DFT results

formula; space group; system; theory; result
Mo3S20Se2; #1; -; r2SCAN+rVV10; net magnetization 0.0 μ_B/atom
Ga8HIr7Ru9Ti8; #44; spin-unpolarized; r²SCAN; formation energy from the elements -0.8 eV atom⁻¹